anisotropic Eliashberg theory in r²SCAN run on zirconium digermanide (ZrGe2) in Cmcm finished: anisotropic Eliashberg T_c (r2SCAN, with any spin-orbit correction) = 0.0 K
phonons at Γ and the response to a field (r²SCAN) run on Y2MgSe4 spinel finished: low-frequency dielectric constant used as input to AMSET = 12.3, polar phonon effective energy ħω_eff = 31 meV
r²SCAN+rVV10 run on CuInSiS4 in I-4 finished: magnetic moment per atom = 0.00 μ_B/atom
Boltzmann equation in r²SCAN+rVV10 run on Cd2ZnS3 in Cmc21, temperature: 300 finished: κ_l,avg (300 K, phonon BTE, r2SCAN) = 7.97 W m-1 K-1, smallest principal value of the lattice thermal conductivity tensor at room temperature from the Boltzmann transport equation with r²SCAN = 7.50 W m-1 K-1, r2SCAN Boltzmann-transport lattice thermal conductivity anisotropy (highest/lowest direction) at room temperature = 1.13, r2SCAN+vdW average phonon linewidth-to-frequency ratio at room temperature = 0.9 %
r²SCAN+rVV10 run on Bi4Te5Se in C2/m finished: formation enthalpy = -0.21 eV/atom
r²SCANh run on Rb2PbO3 in Cmc21 finished: magnetic moment per atom = 0.00 μ_B/atom
HSE06, on the structure from r²SCAN+U, of the electrons alone, at long wavelengths run on HfVO4 in C2/m finished: birefringence = 0.100, index of refraction = 2.044
r²SCAN, quasi-harmonic to first order run on stannite-type Cu2HgSiTe4 finished: direction-averaged linear expansion coefficient α_L(300 K) computed with the r2SCAN functional = 10.7 ppm/K, r²SCAN mean coefficient of linear thermal expansion (CLTE) between 300 and 1000 K = 11.2 ppm/K, average Grüneisen parameter at room temperature (r2SCAN) = 1.21, (∂P/∂T)_V at room temperature (r2SCAN) = 1.70 MPa/K
DFT-r2SCAN run on PdTe5 in P-3m1 finished: ratio of the second-largest to the largest principal plasma energy = 1, planar-surface α_s = 21 %, luminous transmittance in daylight (10 nm film) = 19 %, quasi-static Q_LSPR (−ε_1/ε_2) at 633 nm = 1.25, reflectance at 633 nm = 80 %, absolute reflectance anisotropy between polarizations at 633 nm = 1 points
DFT-r2SCAN run on Y2Ir2O7 in Fd-3m finished: D_calc = 8.52 g/cm^3, E_compound − E_competing phases = -26 meV/atom, cohesive energy = 6.14 eV/atom, DOS at the Fermi level = 0.24 per eV per atom
DFT-r2SCAN run on (150)-oriented SrSn4 surface in Cmcm finished: E_vac − E_F = 3.66 eV
r²SCAN+rVV10 run on (110)-oriented Ta2Pd3Se8 surface in Pbam finished: ionization potential (IP) = 5.44 eV
DFT-r2SCAN run on Mn4O7 in P-1 finished: shear modulus = 84 GPa, modulus of elasticity = 212 GPa
Meep, on r²SCAN with the gap of HSE06 run on Ca2MnTaO6 in P21/m finished: wire-grid extinction ratio (ER) at λ = 248 nm = 5.1 dB, wire-grid transmission for the passed polarisation at 248 nm = 82 %
a photodiode's simulation (drift-diffusion, with HSE06's gap and carriers and r²SCAN+rVV10's spectrum) run on PtTeCl2 in P-1 (remark: for evenly absorbed light, since the calculation absorbs none) finished: photodiode f_3dB = 1.84 GHz, saturation current density J_sat = 1145.1 A/cm²
DFT-r2SCAN run on CaHfGeO5 in P-1, nonmagnetic calculation finished: formation enthalpy = -3.01 eV/atom
DFT-r2SCAN run on (131)-oriented Fe5Ni surface in Cmmm finished: surface energy = 2.42 J/m2
DFT-r2SCAN run on (310)-oriented HfNb2Mo surface in Fm-3m finished: surface energy = 2.28 J/m2
a search for hops corrected in HSE06 (with a learned potential, which alone relaxed some or all structures) run on Cu2MgGeTe4 in I-42m, ion: Cu, by: vacancy, directions: 1 finished: HSE06 hybrid-functional diffusion barrier of copper vacancies along the easiest route = 0.92 eV
DFT-r2SCAN run on TiV2C3 in C2/m finished: shear modulus = 220 GPa, modulus of elasticity = 531 GPa
r²SCAN+U run on nickel metaphosphate (NiP2O6) in C2/c, (10-1)-oriented surface finished: surface energy = 0.88 J/m2
DFT-r2SCAN run on wurtzite-stannite Cu2HgGeS4 in Pmn21 finished: ion-clamped dielectric constant (r²SCAN) = 9.74
DFT-r2SCAN run on Ga7BN8 in Cm finished: bulk elastic modulus = 209 GPa
DFT-HSE06 run on Y6Pt2C in P21/c finished: mean free path above which phonons carry half of the heat at room temperature (Boltzmann transport, HSE06) = 23.8 nm, τ_4ph⁻¹/τ_tot⁻¹ for heat-carrying phonons at room temperature (HSE06, Boltzmann equation) = 16.9 %